| Crystal | Space group | System | Functional | Remark | Result |
|---|---|---|---|---|---|
| a-SiO2 terminated by OSi(CH3)3 (2.1 nm⁻²) and OH (2.1 nm⁻²) | - | C atom (in C5H10O2; bonded to 2 O and C, and to C of the surface) of reacted tBuCOOH (turned into C6H13O2 (with CH3 from the slab, on Si)), adsorbed at an areal density of 0.69/nm² | r²SCAN ΔSCF on r²SCAN+rVV10 geometries | not checked against measurements; one small patch, and a learned potential made the glass; the surface is metastable, as it has a lower form; other products may be lower | core-level C 1s binding-energy shift (relative to C bonded to 2 O and C in gaseous tBuCOOH) -2.25 eV; initial-state part of the C 1s shift (relative to C bonded to 2 O and C in gaseous tBuCOOH) -0.84 eV; final-state (screening) part of the C 1s shift (relative to C bonded to 2 O and C in gaseous tBuCOOH) -1.41 eV |
| clean Cu(111) surface | - | C atom (bonded to 3 H and C; one of 3 alike) of intact adsorbed (3-aminopropyl)triethoxysilane, adsorbed at an areal density of 0.67/nm² | PBEsol ΔSCF on r²SCAN+rVV10 geometries | not checked against measurements | core-level C 1s binding-energy shift (relative to C bonded to 3 H and C in gaseous APTES, after adding the adsorbate-free surface's work function) -0.84 eV |
| β-Si3N4(0001) termination carrying 6.0 NH2 + 6.0 NH per nm² | - | C atom (in C9H24N3Zr; bonded to 3 H and C; one of 3 alike) of the adsorbed product of the step N-H* + Zr(NEtMe)4 → N-Zr(NEtMe)3* + HNEtMe, adsorbed at an areal density of 0.67/nm² | r²SCAN ΔSCF on r²SCAN+rVV10 geometries | not checked against measurements; the product may have lower forms | C 1s CLS referenced to C bonded to 3 H and C in the free Zr(NEtMe)4 molecule -1.23 eV; initial-state part of the C 1s shift (relative to C bonded to 3 H and C in gaseous Zr(NEtMe)4) -0.49 eV; final-state (screening) part of the C 1s shift (relative to C bonded to 3 H and C in gaseous Zr(NEtMe)4) -0.74 eV |
| bare (-111) surface of monoclinic ZrO2 | - | C atom (bonded to 2 H, C and Zn, and to Zr of the surface) of intact adsorbed ZnEt2, adsorbed at an areal density of 0.75/nm² | r²SCAN ΔSCF on r²SCAN+rVV10 geometries | not checked against measurements | C 1s core-level shift vs. C bonded to 2 H, C and Zn in gas-phase ZnEt2 -0.93 eV; C 1s core-level binding energy shift, initial-state term, relative to C bonded to 2 H, C and Zn in diethylzinc vapor 0.38 eV; final-state (screening) part of the C 1s shift (relative to C bonded to 2 H, C and Zn in gaseous ZnEt2) -1.31 eV |
| 4H-SiC | P63mc | Sc on Si's site next to vanadium (V, which isn't a vacancy) on Si's site, 4H polytype, charge 0, on the Si site with 4 C at 1.88 to 1.89 Å and the Si site with 4 C at 1.89 to 1.90 Å, atom: C with 1 V at 1.83 Å, 2 Si at 1.87 Å and 1 Sc at 2.15 Å, 1.8 Å from the defect | PBEsol ΔSCF on r²SCAN geometries | such values missed their lab check | carbon 1s core-electron binding energy minus its value at the same site in the defect-free lattice -0.40 eV; C 1s binding energy minus its site-averaged value in the defect-free lattice -0.43 eV |
| TiN(111), with a full layer of O in the places of the next N, and H on one O in three | - | C atom (in C2H6In; bonded to 3 H and In; one of 2 alike) of the adsorbed product of the step O-H* + InMe3 → O-InMe2* + CH4, coverage 1.08 per nm² | PBEsol ΔSCF on r²SCAN+rVV10 geometries | not checked against measurements; an idealized termination; the product may have lower forms; the hole is probably overscreened in this small cell | C 1s CLS (ref.: C bonded to 3 H and In in InMe3 gas, WF of adsorbate-free surface added) -1.49 eV |
| clean (010) surface of β-Ga2O3 | - | C atom (in C2H6Ga; bonded to 3 H and Ga; C-Ga 1.97 Å) of reacted GaMe3 (split into C2H6Ga (on O) and CH3 (on Ga)), adsorbed at an areal density of 0.73/nm² | HSE06 ΔSCF on r²SCAN+rVV10 geometries | not checked against measurements; the surface is metastable, as it has a lower form; other products may be lower | C 1s binding energy shift with respect to C bound to 3 H and one Ga in gaseous trimethylgallium 0.37 eV |
| clean Ir(111) surface | - | C atom (in C7H9; bonded to 3 H and C) of the adsorbed product of the step Ru(EtCp)2 → Ru(EtCp)* + EtCp*, adsorbed at an areal density of 0.98/nm² | PBEsol ΔSCF on r²SCAN+rVV10 geometries | not checked against measurements; the product may have lower forms | core-level C 1s binding-energy shift (relative to C bonded to 3 H and C in gaseous Ru(EtCp)2, after adding the adsorbate-free surface's work function) -0.28 eV |